First-principles data

Task: estimate the HISS result for zinc on the hafnium site near the interface of a-HfO2 on a-InGa3Zn2O8 (distance to interface 1 = 1.0 Å, in a-HfO2, O coordination number 5) (remark: one site in one model; a metastable level in HSE06; involves a charge at which the stack's own anions bond to each other; the same calculation in HSE06 missed its lab check).
Answer: 0/-1 trap level above the valence band edge of amorphous InGa3Zn2O8 3.21 eV